Simulation summary

In₂Ga₃P₃As₂ (R3m), under biaxial strain of +1.5% in the (11-20) plane, other dimensions fixed | MACE-MPA-0+D3(BJ) (machine-learned potential) | lowest optical phonon at the zone centre (negative if imaginary) 38.65 cm⁻¹
NaSiH (P2₁/m) | OFR2 | formation energy -0.1 eV/atom
Ca₂CrO₄ (I4/mmm) | MVS | density of states within about 0.2 eV of the Fermi level 0.346 states/eV per atom | spin polarisation near the Fermi level 100 % | largest spin moment on one atom 1.967 μB
orthorhombic MgGeN2 (Pna21) | r²SCAN | volume 12 Å³/atom
L12 Mn₃Ge, [001] axis strained uniaxially by +1.2% | LAK (remark: doubtful) | volume 16 Å³/atom
BaCa2P2 (P-3m1), +1.5% uniaxial strain along [11-20] | PBEsol | volume 30 Å³/atom
SrN6 (Fddd) | r²SCAN+D3(BJ) | calculated band gap 4.1 eV
tetragonal LaVO₄ (I4₁/amd), external pressure of 1.5 GPa | SCAN+rVV10 | calculated smallest direct gap 3.440 eV